Computed values

DFT (PBEsol) gives YAgPo2 (space group Imma, #74) a density of states N(E) averaged over approximately EF ± 0.4 eV of 0.249 states/eV per atom and a ΔE relative to the R-3m configuration of 25.53 meV atom⁻¹.

hybrid DFT (HSE06) predicts that Ga3Pt5 (space group Pbam, #55) (-1% uniaxial strain along [001]) has a density of states N(E) averaged over approximately EF ± 0.4 eV of 0.227 states/eV per atom, a strain energy of 0.656 meV atom⁻¹ and a uniaxial stress (tension positive) of -1.464 GPa.

N12 gives TiNiCo6 (space group P4/mmm) (P4/mmm order with 67% unlike pairs) a density of states N(E) averaged over approximately EF ± 0.4 eV of 1.289 states/eV per atom, a spin polarization around the Fermi energy of -54.01 % and a max. atomic spin moment ms of 1.291 μB.

hybrid DFT (HSE06) gives InZnScY (space group F-43m, #216) a density of states N(E) averaged over approximately EF ± 0.4 eV of 0.491 states/eV per atom.